Calculated properties

* AsBaCuOSr in Cm, #8: DFT-PBEsol hole eff. mass (directional harmonic avg.) 0.311 m0, shear modulus (VRH average) 32.35 GPa, Hill Young's modulus EH 81.48 GPa, highest zone-center phonon frequency of the computed cell 415.1 cm⁻¹, Hill-averaged Poisson ratio 0.259, longitudinal wave speed cL in a polycrystal 4.186 km s⁻¹